r²SCAN run on a-InGaZnO4 (cooling rate 3 K/ps), In atom (neighbours O at 2.03, 2.10, 2.12 and 2.12 Å; nearest metal Zn at 3.00 Å; 2.5 Å from the defect) at an O vacancy with one H 4.1 Å away (charge 0; as H on metal; the missing O was bonded to 1 In, 1 Ga and 1 Zn; the metals nearest to the vacant site are In at 2.2 Å, Zn at 2.3 Å, In at 2.5 Å, Zn at 2.5 Å and Zn at 3.2 Å) (remark: a learned potential made the glass; the structure isn't a minimum in HSE06; it may ionize in a larger cell; this form is never the stable one in HSE06) finished: integrated s spin density within the atom's PAW sphere = 0.022 electrons, p-projected spin density integrated over the atomic PAW sphere = 0.007 electrons, local d spin magnetization in the PAW sphere = 0.002 electrons
LAK on r2SCAN geometries run on amorphous Ga-Zn oxide (Ga:Zn = 1:1), Zn atom (neighbours O at 1.90, 1.95 and 2.04 Å; nearest metal Ga at 2.68 Å; 2.38 Å from the defect) at an O vacancy (charge +1; the missing O was bonded to 2 Ga and 1 Zn; nearest metals Ga at 1.6 Å, Ga at 2.0 Å, Zn at 2.4 Å, Zn at 3.1 Å and Zn at 3.2 Å) (remark: a learned potential made the glass; this form is never the stable one in HSE06) finished: integrated s spin density within the atom's PAW sphere = 0.031 electrons, p-projected spin density integrated over the atomic PAW sphere = 0.053 electrons, local d spin magnetization in the PAW sphere = 0.021 electrons
HSE06 on r2SCAN geometries run on a-InGaZnO (In:Ga:Zn = 1:4:1), Ga atom (neighbours O at 1.86, 1.86, 1.88 and 1.90 Å; nearest metal Ga at 2.90 Å; 3.8 Å from the defect) at an O vacancy (charge +1; the missing O was bonded to 2 Ga and 1 Zn; nearest metals Ga at 1.7 Å, Zn at 1.7 Å, Ga at 2.9 Å, Ga at 3.1 Å and Ga at 3.3 Å) (remark: a learned potential made the glass; this form is never the stable one in HSE06) finished: integrated s spin density within the atom's PAW sphere = 0.003 electrons, p-projected spin density integrated over the atomic PAW sphere = 0.001 electrons, local d spin magnetization in the PAW sphere = 0.001 electrons
r²SCAN run on amorphous In-Ga-Zn oxide (In:Ga:Zn = 1:3:6), H atom (neighbours Ga at 1.59 Å (which has 3 O), Zn at 1.72 Å (4 O); nearest O at 2.29 and 2.48 Å) at an O vacancy with one H 4.0 Å away (charge 0; as H on metal; the missing O was bonded to 1 Ga and 3 Zn; the metals nearest to the vacant site are Zn at 1.6 Å, Zn at 1.7 Å, Zn at 1.8 Å, Zn at 3.5 Å and Zn at 3.5 Å) (remark: a learned potential made the glass; this form is never the stable one in HSE06) finished: integrated s spin density within the atom's PAW sphere = 0.004 electrons
HSE06 on r2SCAN geometries run on amorphous Ga-Zn oxide (Ga:Zn = 1:5), H atom (neighbours Zn at 1.63 Å (which has 3 O), Zn at 1.71 Å (3 O); nearest O at 2.49 and 2.79 Å) at an O vacancy holding one H (charge 0; as H on metal; the missing O was bonded to 5 Zn; nearest metals Zn at 2.0 Å, Zn at 2.2 Å, Zn at 2.2 Å, Zn at 2.4 Å and Zn at 2.5 Å) (remark: a learned potential made the glass; it may ionize in a larger cell; this form is never the stable one in HSE06) finished: integrated s spin density within the atom's PAW sphere = 0.011 electrons
r²SCAN run on amorphous InGaO_x (In/Ga = 1/1), H atom (neighbours Ga at 1.61 Å (which has 3 O), In at 2.07 Å (5 O); nearest O at 2.57 and 2.65 Å) at an O vacancy holding one H (charge 0; as H on metal; the missing O was bonded to 1 In and 2 Ga; nearest metals Ga at 1.8 Å, In at 2.1 Å, Ga at 2.8 Å, In at 3.5 Å and Ga at 3.7 Å) (remark: a learned potential made the glass; it may ionize in a larger cell; this form is never the stable one in HSE06) finished: integrated s spin density within the atom's PAW sphere = 0.006 electrons
HSE06 on r2SCAN geometries run on amorphous In-Ga-Zn oxide (In:Ga:Zn = 1:1:4), Zn atom (neighbours O at 1.94, 1.95 and 2.04 Å; H at 1.71 Å; nearest metal Ga at 2.76 Å; 1.71 Å from the defect) at an O vacancy holding one H (charge 0; as H on metal; the missing O was bonded to 1 In and 2 Zn; nearest metals Zn at 1.8 Å, Zn at 1.9 Å, In at 2.5 Å, Zn at 2.8 Å and In at 3.0 Å) (remark: a learned potential made the glass; this form is never the stable one in HSE06) finished: integrated s spin density within the atom's PAW sphere = 0.003 electrons, p-projected spin density integrated over the atomic PAW sphere = 0.005 electrons, local d spin magnetization in the PAW sphere = 0.006 electrons
HSE06 on r2SCAN geometries run on a-InGaZnO (In:Ga:Zn = 5:1:6), In atom (neighbours O at 2.06, 2.12, 2.18 and 2.27 Å; nearest metal Zn at 2.75 Å; 2.03 Å from the defect) with the most spin in its sphere at an O vacancy holding one H (charge 0; as H on metal; the missing O was bonded to 2 In and 2 Zn; nearest metals Zn at 1.9 Å, In at 2.0 Å, In at 2.0 Å, Zn at 2.3 Å and Zn at 3.1 Å) (remark: a learned potential made the glass; it may ionize in a larger cell; this form is never the stable one in HSE06) finished: integrated s spin density within the atom's PAW sphere = 0.094 electrons, p-projected spin density integrated over the atomic PAW sphere = 0.060 electrons, local d spin magnetization in the PAW sphere = 0.011 electrons
LAK on r2SCAN geometries run on a-InGaZnO (In:Ga:Zn = 2:3:1), In atom (neighbours O at 2.10, 2.10, 2.13 and 2.17 Å; nearest metal In at 3.25 Å; 2.25 Å from the defect) with the most spin in its sphere at an O vacancy holding one H (charge 0; as H on metal; the missing O was bonded to 2 In and 2 Ga; nearest metals Ga at 2.0 Å, In at 2.1 Å, Ga at 2.2 Å, In at 2.2 Å and Zn at 3.4 Å) (remark: a learned potential made the glass; it may ionize in a larger cell; this form is never the stable one in HSE06) finished: integrated s spin density within the atom's PAW sphere = 0.133 electrons, p-projected spin density integrated over the atomic PAW sphere = 0.079 electrons, local d spin magnetization in the PAW sphere = 0.003 electrons
LAK on r2SCAN geometries run on amorphous GaZnO_x (Ga/Zn = 2/1), O atom (neighbours Ga at 1.87 Å (which has 4 O), Ga at 1.93 Å (3 O), Zn at 2.09 Å (5 O), Zn at 2.16 Å (4 O); 2.83 Å from the defect) at an O vacancy (charge +1; the missing O was bonded to 2 Ga and 1 Zn; nearest metals Ga at 1.9 Å, Zn at 2.2 Å, Ga at 2.7 Å, Ga at 3.1 Å and Ga at 3.3 Å) (remark: a learned potential made the glass; this form is never the stable one in HSE06) finished: integrated s spin density within the atom's PAW sphere = 0.007 electrons, p-projected spin density integrated over the atomic PAW sphere = 0.052 electrons